Calculated properties

When rhombohedral Al3GaP3Sb in R3m is calculated with DFT-HSE06, the computed band gap is 1.2 eV. When orthorhombic Co2FeMnNi8 in Fmm2 is calculated with MACE-MPA-0 (machine-learned potential), the volume is 11 Å³/atom. We ran DFT-r2SCAN on trigonal As2CaCd2 in P-3m1 and found that its computed smallest direct gap is 0.759 eV. We ran HSE06+BSE on tetragonal N4Si2SrZn in I-4 and found that its refractive index at 589 nm with excitons is 2.407. When trigonal K3O9PTa2 in P-3m1 is calculated with DFT-r2SCAN, the static permittivity is 64. When orthorhombic IrLaSr in Cmcm is calculated with DFT-HSE06, the lowest optical phonon at the zone centre (negative if imaginary) is 25.74 cm⁻¹. We ran optB88-vdW on Pb4HgSe3Te2 in R3m (remark: doubtful) and found that its mean electron mass is 0.21 m_e. When CdI2-type HfS2 is calculated with GW (G0W0@LDA), the computed smallest direct gap is 2.903 eV. We ran PET-OMat-S (machine-learned potential) on cubic Mn3Ru in Pm-3m and found that its longitudinal speed of sound in a polycrystal is 4.982 km/s, its transverse speed of sound in a polycrystal is 2.732 km/s and its elastic Debye temperature is 393.5 K. When trigonal Ta2W7 in P-3m1 is calculated with DFT-PBEsol, the energy of formation is -0.1 eV/atom. We ran DFT-PBEsol on rhombohedral BaRh2Zn in R-3m and found that its energy of formation is -0.2 eV/atom. We ran DFT-PBEsol on orthorhombic InMgRu in Pmmm and found that its bulk modulus is 95 GPa.